At the DD-RSH-CAM level, Cd on Ga's site in GaAl3P4 [P-43m] (an ordered alloy) (remark: this charge state isn't settled) shows a r_min(Cd–P), charge state q = +1 of 2.50 Å, a magnitude of the Cd displacement from its lattice site for defect charge +1 of 0.07 Å, a r_min(Cd–P), charge state q = 0 of 2.50 Å, a magnitude of the Cd displacement from its lattice site for defect charge 0 of 0.05 Å, a r_min(Cd–P), charge state q = -1 of 2.52 Å and a magnitude of the Cd displacement from its lattice site for defect charge -1 of 0.01 Å.